tetragonal Ba3MnS5 [No. 140] was studied in r2SCAN+rVV10, where its Ba 5p orbital occupancy per atom equals 6.0, its occupied Ba 5p band center relative to the valence band maximum equals -12.38 eV, its Mn 3d orbital occupancy per atom equals 5.4, its occupied Mn 3d band center relative to the valence band maximum equals -3.23 eV, its S 3p orbital occupancy per atom equals 5.1 and its occupied S 3p band center relative to the valence band maximum equals -2.21 eV. hexagonal ZrCo3B2 [No. 191] was studied in DFT (r2SCAN), where its density of states at the Fermi energy equals 0.49 per eV per atom. trigonal CoCuSb2 [No. 164] was studied in DFT (r2SCAN), where its density of states at the Fermi energy equals 0.65 per eV per atom. Mn5Ti3O16 [Cm] was studied in r2SCAN+U, where its electron DOS mass m_de equals 3.2 m0, its effective density of states in the conduction band at 300 K equals 1.5e+20 per cm³, its gap to the next-higher conduction band in the same spin channel equals 0.17 eV, its energy separation to the opposite-spin conduction band minimum equals 0.06 eV, its effective mass of holes equals 10 m0 and its valence-band density-of-states effective mass equals 7.6 m0. tetragonal Sr2Pb2HoCu3O8 [No. 123] was studied in DFT (r2SCAN) (remark: 4f levels left out), where its calculated energy gap equals 0.50 eV. Within r2SCAN+U, trigonal KCaUBr6 [No. 163] is found to have a m_e* of 8.60 m0. Within r2SCAN+rVV10, SmB6O8[B(OH)3](OH)5 [P-1] is found to have a stiffness matrix element C24 of 0.3 GPa, a stiffness matrix element C25 of -0.9 GPa, a stiffness matrix element C26 of 6.7 GPa, a stiffness matrix element C34 of 8.8 GPa, a stiffness matrix element C35 of -11.8 GPa and a stiffness matrix element C36 of -5.8 GPa. monoclinic Li5CuTe3 [No. 15] was studied in DFT (r2SCAN), where its formation energy relative to the convex hull equals 40 meV/atom, its crystal binding energy relative to isolated atoms equals 3.03 eV per atom, its theoretical density equals 4.05 g/cm3 and its formation energy with SOC equals -0.962 eV per atom. monoclinic Nb4V3Mo4 [No. 12] was studied in DFT (r2SCAN), where its E_form equals -0.05 eV per atom. Within DFT (r2SCAN), monoclinic NiRuSe4 [No. 14] is found to have a stiffness matrix element C46 of 2.9 GPa. triclinic Y6CrGe2S14 [No. 1] was studied in DFT (r2SCAN), where its formation energy relative to the convex hull equals 16 meV/atom, its crystal binding energy relative to isolated atoms equals 5.12 eV per atom and its theoretical density equals 4.03 g/cm3. Ga2SnTe [I-42d] was studied in r2SCAN+rVV10, where its E_form equals -0.17 eV per atom. Within DFT (r2SCAN), tetragonal Ni5Zn2Ge [No. 139] is found to have a PDOS(E_F) of nickel 3d orbitals per eV per atom of Ni of 0.62, a PDOS(E_F) of zinc 3d orbitals per eV per atom of Zn of 0.015, a PDOS(E_F) of germanium 4s orbitals per eV per atom of Ge of 0.064 and a PDOS(E_F) of germanium 4p orbitals per eV per atom of Ge of 0.28. Within DFT (r2SCAN), Ca2Ir4AlGe3 [P-4m2] is found to have a nearest-neighbour Ir–Ge distance of 2.47 Å, a nearest-neighbour Ir–Al distance of 2.50 Å and a nearest-neighbour Ca–Ge distance of 3.17 Å. Within r2SCAN+rVV10, triclinic C32H22CuN8O4S4 [No. 1] is found to have an avg. Bader charge (Cu) of 0.69 e, an avg. Bader charge (C) of 0.20 e, an avg. Bader charge (O) of -0.50 e, an avg. Bader charge (N) of -0.89 e, an avg. Bader charge (H) of 0.12 e and an avg. Bader charge (S) of -0.15 e. Na2PbUF8 [Pmmm] was studied in r2SCAN+U, where its average QTAIM atomic volume of Na equals 8.7 Å3, its average QTAIM atomic volume of Pb equals 20.7 Å3, its average QTAIM atomic volume of U equals 16.2 Å3 and its average QTAIM atomic volume of F equals 15.5 Å3. Within hybrid DFT (HSE06), triclinic C28H32B2N8O2S4U [No. 2] is found to have a calculated energy gap of 2.74 eV. Within r2SCAN+rVV10, monoclinic SrLaGaS4 [No. 11] is found to have an effective hole mass parallel to b of 0.26 m0, a hole effective mass at 6 degrees from the crystallographic a direction of 2.5 m0 and a m_h at 6° to the (001) plane normal of 5.5 m0. Within r2SCAN+rVV10, triclinic C24H30Ho2O18P6 [No. 2] is found to have a modulus of rigidity of 9.3 GPa, a Young's modulus (Y) of 24.0 GPa, a Poisson's coefficient ν of 0.29, a theoretical density of 2.30 g/cm3, a bulk modulus B of 17.7 GPa and an elastic anisotropy index Aᵁ of 2.5. Within r2SCAN+rVV10 shifted to the HSE06 gap, rhombohedral Pb3SnBr8 [No. 166] is found to have a n_∞ of 2.21, a high-frequency dielectric constant ε_∞ of 4.89, an index of refraction at 589 nm of 2.33, a birefringence in the long-wavelength limit of 0.085, a birefringence at a wavelength of 589 nm of 0.093 and an Abbe no. of 14. Within DFT (r2SCAN), rhombohedral BaPt(BO3)2 [No. 148] is found to have a stiffness matrix element C11 of 221 GPa, a stiffness matrix element C12 of 89.5 GPa, a stiffness matrix element C13 of 90.6 GPa, a stiffness matrix element C33 of 131 GPa, a stiffness matrix element C44 of 34.7 GPa and a stiffness matrix element C14 of 19.7 GPa. orthorhombic YCu4Al [No. 65] was studied in DFT (r2SCAN), where its E_form equals -0.33 eV per atom. Within DFT (r2SCAN), tetragonal FePt4Ag [No. 123] is found to have a density of states at the Fermi energy of 0.59 per eV per atom. monoclinic LuTiO3I [No. 12] was studied in r2SCAN+rVV10 shifted to the HSE06 gap, where its refractive index at 589 nm at 30° to the c axis equals 2.11, its n_b(589 nm) equals 2.16 and its refractive index at 589 nm in a direction 17° from the a axis equals 2.23.